- Mo(110)-(2×1)-O (θ = 1/2, 3-fold hollow sites), surface Mo atom (bonded to O and 10 Mo, and to O and C of the adsorbate; 1.1 Å below the adsorbate-free surface's top heavy atom) beside intact adsorbed Mo(CO)6, θ = 0.89 nm⁻²: PBEsol ΔSCF on r2SCAN+rVV10 geometries (remark: its lab check passed, but had no case like this; at best metastable, as a reacted form is lower) Mo 3d5/2 XPS peak position on a Fermi-referenced binding-energy scale calibrated with one measured line 228.23 eV, Mo 3d5/2 relative binding energy (substrate line set to zero) 0.34 eV